Formula & Space group & System & Theory & Result & experiment \\
\hline
Na2YbCdSb2 & Pmc21 & - & r²SCAN & net magnetization 0.00 μB per atom & - \\
zinc aluminate spinel & Fd-3m, No. 227 & - & HSE06 & net magnetization 0.00 μB per atom & - \\
rhombohedral Ca$_6$Ni$_7$ & R-3m, No. 166 & - & r²SCAN & theoretical density 4.42 g/cm^3; formation energy ΔE$_{cp}$ relative to the most competing phases 210 meV atom⁻¹; cohesive energy of the solid 3.37 eV/atom; electronic density of states at the Fermi level N(E$_F$) 0.58 per eV per atom & - \\
orthorhombic Y$_2$SeS$_2$ & Fddd, No. 70 & start: r²SCAN & GW (G0W0 from r2SCAN) & computed band gap E$_g$ 2.97 eV & - \\
hexagonal ScPt$_2$B & P6$_2$22, No. 180 & - & r²SCAN & V/N 15.1 Å3/atom & - \\
cubic barium yttrium tantalate & Fm-3m, No. 225 & compare: mixture & LDA against the same mixture & energy above the competing phase assemblage in the local-density approximation -87 meV atom⁻¹ & - \\
tetragonal K$_2$VF$_4$ & I4/mmm, No. 139 & - & r2SCAN+U & formation energy -3.04 eV/atom & - \\
tetragonal UAsN & P4/nmm, No. 129 & - & r2SCAN+rVV10 & formation energy -1.31 eV/atom & - \\
hexagonal LuAuO$_2$ & P6$_3$/mmc, No. 194 & - & PBE & theoretical density 10.43 g/cm^3; formation energy ΔE$_{cp}$ relative to the most competing phases 40 meV atom⁻¹; cohesive energy of the solid 5.56 eV/atom & - \\
tetragonal calcium metaborate & I-4, No. 82 & - & PBE & formation energy -2.62 eV/atom & CaB2O4 (Pbcn): formation enthalpy = -2030.9 kJ/mol (single crystal, 298 K) \\
rock-salt scandium nitride & Fm-3m, No. 225 & - & the RPA on formation and cohesion (on PBE's orbitals) & ACFDT-RPA formation energy -2.07 eV/atom; E$_{coh}$ (RPA) 6.30 eV/atom & formation enthalpy = -75 kcal/mol (298 K), cohesive energy = 6.7 eV per atom (rock-salt) \\
rhombohedral Ba$_2$CaB$_6$O$_{12}$ & R-3, No. 148 & - & r²SCAN & net magnetization 0.00 μB per atom & - \\